Simulation summary

According to B2GP-PLYP-D3(BJ)//ωB97X-D3(BJ), gaseous ZrI2 (name: zirconium diiodide) (remark: not checked against measurements; probably a little low, as the bonds to iodine come out too short) has a vertical electron affinity of 1.46 eV.

According to ωB97M-V//ωB97X-D3(BJ), gaseous GaBr2I (name: dibromoiodogallium) (remark: not checked against measurements; probably a little low, as the bonds to iodine come out too short) has a vertical electron affinity of 0.79 eV and an anion vertical detachment energy of 3.15 eV.